First-principles data

We ran ωB97M-V/C-PCM//B3LYP-D4 with no outer waters on the aqueous equilibrium [Al(H2O)6]³⁺ + C4H4O4²⁻ ⇌ [Al(C4H4O4)(H2O)5]⁺ + H2O (ligand, in any protonation state: succinate) (remark: the same calculation in ωB97M-V/SMD missed its lab check) and found that its log10 of the association constant at 25 °C is 34.8.